Calculated properties

Task: estimate the r2SCAN with half a core hole result for an O atom (neighbours Ga at 1.89 Å (which has 4 O), Ga at 1.91 Å (5 O), Zn at 2.04 Å (4 O), In at 2.42 Å (5 O)) in low-density amorphous InGaZnO4 (5.24 g/cm³) (pristine structure from quench run 2, 1 eV line broadening, absolute energy scale set by the measured peak of ZnO) (remark: not checked against measurements; a learned potential made the glass).
Answer: peak cross-section of the O K-edge absorption (1st of 3 peaks) 1.31 Mb, peak cross-section of the O K-edge absorption (2nd of 3 peaks) 1.27 Mb and peak cross-section of the O K-edge absorption (3rd of 3 peaks) 0.69 Mb